According to HSE, a neutral O vacancy in Ag2ZrTeO6 (space group R3) has a change in total cell magnetization due to one vacancy of 0.00 μB.

According to r²SCAN, a V_Ca^× center in Ca5Pd2Sb (space group I4/mcm) has a change in total cell magnetization due to one vacancy of 0.00 μB.

According to r2SCAN+rVV10, a neutral La vacancy in KLa5Se8 (space group I-4) has a change in total cell magnetization due to one vacancy of 1 μB.

According to r²SCAN, a V_O^× center in nickel orthotitanate (space group P4122) has a change in total cell magnetization due to one vacancy of 0.00 μB.

At the r²SCAN level, a V_N^× center in Hf3Zn3N (space group Fd-3m) shows a change in total cell magnetization due to one vacancy of 0.00 μB.

According to r²SCAN, a V_O^× center in lutetium scandate (space group P63cm) has a change in total cell magnetization due to one vacancy of 0.00 μB.

At the r²SCAN level, a V_N^× center in ordered Sc2.5In0.5N2 (space group R-3m) shows a change in total cell magnetization due to one vacancy of 0.00 μB.

According to r²SCAN, a V_Al^× center in LuAuAl (space group Pnma) has a change in total cell magnetization due to one vacancy of 0.00 μB.

According to r2SCAN+rVV10, a V_B^× center in Sb(BF4)F4 (space group Cmcm) has a change in total cell magnetization due to one vacancy of 1 μB.

At the r2SCAN+rVV10 level, a V_Cu^× center in Cu2HgGeTe3S (space group Cm) shows a change in total cell magnetization due to one vacancy of 0.00 μB.

According to r²SCAN, a Vac_N^× center in Zn2VN3 (space group Cmc21) has a change in total cell magnetization due to one vacancy of 1 μB.

According to r²SCAN, a neutral O vacancy in KLaTiO4 (space group P4/nmm) has a change in total cell magnetization due to one vacancy of 1.55 μB.

At the r²SCAN level, a neutral Zn vacancy in Cu2ZnSnTe2Se2 (space group C2) shows a change in total cell magnetization due to one vacancy of 0.00 μB.

At the r²SCAN level, a Vac_O^× center in Ta9VO25 (space group I-4) shows a change in total cell magnetization due to one vacancy of 2 μB.

According to r2SCAN+U, a V_O^× center in olivine-type CaMnGeO4 has a change in total cell magnetization due to one vacancy of 0.00 μB.

According to GGA-PBEsol, a neutral Pt vacancy in BaPt (space group P63/mmc) has a change in total cell magnetization due to one vacancy of 0.00 μB.